DFT results

CaPdTeO6 (space group P-31c), conduction electrons by HSE06+SOC → Seebeck coefficient at 900 K and a carrier concentration of 1e+18 cm⁻³ -842 μV/K, Seebeck coefficient at 900 K and a carrier concentration of 1e+19 cm⁻³ -644 μV/K, Seebeck coefficient at 900 K and a carrier concentration of 1e+20 cm⁻³ -445 μV/K, Seebeck coefficient at 900 K and a carrier concentration of 1e+21 cm⁻³ -244 μV/K
AgCuIn2Se4 (space group I-4), hole carriers by r²SCAN+SOC (remark: The undoped crystal's own electrons and holes change the coefficient by 10 μV/K or more up to 10¹⁸ per cm³ at 300 K, up to 10¹⁹ at 600 K and up to 10²⁰ at 900 K, and the second set's often at heavier doping and lower temperature too. Those values, of which some even have their sign reversed, hang on the gap, and on giving electrons and holes the same relaxation time. r2SCAN usually makes a gap too narrow. HSE06 gives these bands a gap of 0.77 eV) → Seebeck coefficient at 900 K and a carrier concentration of 1e+18 cm⁻³ -81 μV/K, Seebeck coefficient at 900 K and a carrier concentration of 1e+19 cm⁻³ -22 μV/K, Seebeck coefficient at 900 K and a carrier concentration of 1e+20 cm⁻³ 273 μV/K, Seebeck coefficient at 900 K and a carrier concentration of 1e+21 cm⁻³ 160 μV/K
Sr2ScGaS5 (space group Cmc21), electrons by HSE06+SOC → Seebeck coefficient at 900 K and a carrier concentration of 1e+18 cm⁻³ -626 μV/K, Seebeck coefficient at 900 K and a carrier concentration of 1e+19 cm⁻³ -428 μV/K, Seebeck coefficient at 900 K and a carrier concentration of 1e+20 cm⁻³ -239 μV/K, Seebeck coefficient at 900 K and a carrier concentration of 1e+21 cm⁻³ -77 μV/K
MgCdS2 (space group Cm), conduction electrons by HSE06+SOC → Seebeck coefficient at 900 K and a carrier concentration of 1e+18 cm⁻³ -454 μV/K, Seebeck coefficient at 900 K and a carrier concentration of 1e+19 cm⁻³ -260 μV/K, Seebeck coefficient at 900 K and a carrier concentration of 1e+20 cm⁻³ -100 μV/K